Computed values

formula & symmetry & case & theory & remark & result & experiment \\
\hline
Lu2SnS5 & Imm2 & - & DFT (r2SCAN) & - & formation energy -1.60 eV/atom & - \\
KDyTe2 & R-3m & - & r²SCAN+rVV10 & - & lattice thermal conductivity in its best direction at 300 K by the Boltzmann equation in r2SCAN 3.65 W/(m K) & - \\
Ac4AsS3 & I4/mmm & - & DFT (r2SCAN) & - & density 7.55 g/cm³; energy above competing phases -4 meV/atom; cohesive energy 5.41 eV/atom; states at Fermi level 0.42 per eV per atom & - \\
Nb-V-Al compound Nb$_{2}$V$_{3}$Al & R$\bar{3}$m, #166 & - & DFT-PBEsol & - & density 6.80 g/cm³; energy above competing phases 23 meV/atom; states at Fermi level 0.98 per eV per atom & - \\
Ta$_{2}$SiO$_{6}$ & P4$_{2}$/mnm, #136 & (110) slab & DFT (r2SCAN) & - & work function 3.50 eV & - \\
barium aluminum oxide Ba$_{4}$Al$_{6}$O$_{13}$ & I$\bar{4}$3m, #217 & temperature: 300 & Boltzmann equation in PBEsol & - & mean lattice thermal conductivity at 300 K by the Boltzmann equation in PBEsol 1.32 W/(m K); lattice thermal conductivity in its worst direction at 300 K by the Boltzmann equation in PBEsol 1.32 W/(m K); ratio of the best direction's lattice thermal conductivity to the worst's at 300 K by the Boltzmann equation in PBEsol 1.00; mean width of the phonons, as a share of their frequency, at 300 K by the Boltzmann equation in PBEsol 5.72 %; share of the lattice thermal conductivity that is tunnelling between modes at 300 K by the Boltzmann equation in PBEsol 41.60 % & - \\
cubic zirconium oxide sulfide & - & temperature: 300 & DFT (r2SCAN) & - & lattice thermal conductivity in its best direction at 300 K by the Boltzmann equation in r2SCAN 9.24 W/(m K); mean lattice thermal conductivity with one isotope of each element at 300 K by the Boltzmann equation in r2SCAN 9.49 W/(m K); share of the heat-carrying phonons' scattering that is by four-phonon collisions at 300 K by the Boltzmann equation in r2SCAN 3.0 %; free path beyond which half of the heat is carried at 300 K by the Boltzmann equation in r2SCAN 35.7 nm; lattice thermal conductivity along a at 300 K by the Boltzmann equation in r2SCAN 9.24 W/(m K); lattice thermal conductivity along b at 300 K by the Boltzmann equation in r2SCAN 9.24 W/(m K) & - \\
Cu7SnS8 & F-43m & - & DFT (r2SCAN) & - & bulk modulus 86 GPa & - \\
GeSi7C8 & P63mc & (10-10) surface & DFT (r2SCAN) & may be polar & surface energy 3.07 J/m2 & - \\
La$_{2}$Be$_{2}$SiO$_{7}$ & P2$_{1}$, #4 & - & DFT (r2SCAN) & - & lattice thermal conductivity along a at 300 K by the Boltzmann equation in r2SCAN 3.51 W/(m K); lattice thermal conductivity along b at 300 K by the Boltzmann equation in r2SCAN 4.23 W/(m K); lattice thermal conductivity along c at 300 K by the Boltzmann equation in r2SCAN 3.93 W/(m K); free path beyond which half of the heat is carried at 300 K by the Boltzmann equation in r2SCAN 58.7 nm; mean lattice thermal conductivity with one isotope of each element at 300 K by the Boltzmann equation in r2SCAN 3.90 W/(m K); share of the heat-carrying phonons' scattering that is by four-phonon collisions at 300 K by the Boltzmann equation in r2SCAN 5.5 % & - \\
Ca3MgTa2N6 & C2/m & - & HSEsol & - & calculated band gap 1.72 eV & - \\
ordered Ta$_{0.5}$Nb$_{0.5}$N & P$\bar{6}$m2, #187 & - & DFT (r2SCAN) & - & bulk modulus 346 GPa & - \\
TlNi3ScHf3Te8 & Cm & - & DFT (r2SCAN) & - & bulk modulus 23 GPa & - \\
sodium vanadium molybdenum oxide Na$_{2}$VMoO$_{6}$ & P1, #1 & transition: Néel & r²SCAN+U fit to orders & - & mean-field Néel temperature by the fit to orders 185 K; Curie-Weiss temperature by the fit to orders -182 K; magnon bandwidth by the fit to orders 98 meV; magnon speed by the fit to orders 57.6 km/s & - \\
Li$_{2}$Ba$_{3}$Zr(PO$_{4}$)$_{4}$ & P$\bar{3}$, #147 & - & DFT-PBEsol & - & net magnetic moment 0.00 μB/atom & - \\
scandium magnesium boride ScMgB$_{4}$ & P6/mmm, #191 & (0001) slab & DFT (r2SCAN) & - & work function 3.43 eV & - \\
chalcopyrite cadmium silicon diarsenide & I$\bar{4}$2d, #122 & wavelength: 850, thickness: 800, diameter: 10, bias: 2.8, gap: HSE06, bands: hse06 & AMSET (on HSE06's bands) & - & mobility of electrons in the photodiode 2173.5 cm²/(V s); mobility of holes in the photodiode 376.4 cm²/(V s) & - \\
Ba3Ga2Ge2 & Immm & - & DFT (r2SCAN) & - & formation energy -0.68 eV/atom & - \\
Pa-Tc-Pd-Sn compound Pa$_{3}$Tc$_{2}$PdSn$_{3}$ & P$\bar{6}$2m, #189 & - & DFT (r2SCAN) & - & bulk modulus 141 GPa & - \\
pyrite-type CdSe2 & Pa-3 & - & hybrid DFT (HSE06) & - & calculated least direct gap 1.69 eV; density 6.02 g/cm³; energy above competing phases 69 meV/atom & - \\
ZrNb$_{2}$ON$_{4}$ & Cmc2$_{1}$, #36 & - & SCAN & - & formation energy -1.66 eV/atom & - \\
Bi$_{2}$TeS$_{2}$ & R3m, #160 & (01$\bar{1}$8) slab & r²SCAN+rVV10 & - & surface energy 0.41 J/m2 & - \\
hafnium rhenium hydride Hf$_{2}$ReH & Immm, #71 & - & rev-vdW-DF2 & - & net magnetic moment 0.00 μB/atom & - \\
lutetium orthoaluminate perovskite & - & - & Boltzmann equation in r²SCAN & - & share of the lattice thermal conductivity that is tunnelling between modes at 300 K by the Boltzmann equation in r2SCAN 4.63 %; ratio of the best direction's lattice thermal conductivity to the worst's at 300 K by the Boltzmann equation in r2SCAN 1.11; lattice thermal conductivity in its worst direction at 300 K by the Boltzmann equation in r2SCAN 10.37 W/(m K); mean width of the phonons, as a share of their frequency, at 300 K by the Boltzmann equation in r2SCAN 1.39 %; mean lattice thermal conductivity at 300 K by the Boltzmann equation in r2SCAN 11.11 W/(m K) & thermal conductivity 11 W/(m K) (perovskite, single crystal, 298 K, undoped, approximate average of literature data) \\